Q: What does r2SCAN+rVV10 give for 5L MoSe₂ with layer sequence AbA–BcB–CaC–BcB–AbA (bottom to top) (stacking listed bottom to top, anions in uppercase) (remark: not checked against measurements)?
A: The conduction band minimum relative to the vacuum above (at 0.56 of the way from Γ to K) is -4.070 eV, the share of the conduction band minimum on layer 1 from the bottom is 13 %, the share of the conduction band minimum on layer 2 from the bottom is 25 %, the share of the conduction band minimum on layer 3 from the bottom is 24 %, the share of the conduction band minimum on layer 4 from the bottom is 25 % and the share of the conduction band minimum on layer 5 from the bottom is 13 %.